DFT results

[PBEsol+DMFT] Co3Fe3Cu2 (space group Cmmm): computed band gap = 0.00 eV
[HSE06] BiNi3 (space group I4/mmm) (remark: doubtful: it relaxed to a cell whose proportions differ from the given one's by over 8%): volume = 13.4 Å³/atom